Computed values

Calculations on L21 Co2GeTi with r2SCAN meta-GGA yield a magnetization of 0.48 T and a spin polarisation P(EF) of 100 %. Measurements on it find a saturation moment per atom of 0.485 μB (L2_1).

With r2SCAN meta-GGA, we obtain for Ba2Ga3Al6 (P-62m) a n(Al 3p) per atom summed over filled states of 2.1 and a mean energy of the filled aluminum 3p states measured from the Fermi level of -3.67 eV.

Calculations on PdAu3Al2 (C2/m) with r2SCAN meta-GGA yield a DOS at the Fermi level (SOC included) of 0.28 per eV per atom.

Calculations on HfO6PbU (P-31c, trigonal) with r2SCAN meta-GGA yield an EFG Vzz (Pb) of -2.33 ×10²¹ V/m², an electric field gradient asymmetry η at the lead nucleus of 0.00, an EFG Vzz (U) of 39.2 ×10²¹ V/m², an electric field gradient asymmetry η at the uranium nucleus of 0.00, an EFG Vzz (Hf) of 8.76 ×10²¹ V/m² and an electric field gradient asymmetry η at the hafnium nucleus of 0.00.